Simulation summary

crystal, space group, case, theory, "distance from Cd to its nearest atom (at the core, charge -1) [Å]", "Löwdin charge of Cd (at the core, charge -1) [e]", distance of its best site from the core's centre (charge -1) [Å], excess Voronoi volume of its best site in the clean core (charge -1) [%]
GaSb, "F-43m, cubic", "Cd substituting for Ga at the Ga core of a 30° Shockley partial, Burgers vector 1/6⟨112⟩, line along ⟨110⟩, glide plane (111), core structure: glide set, with its core atoms paired along the line, one defect per 17.3 Å of line", r²SCAN, 2.79, 1.18, 3.7, 5.0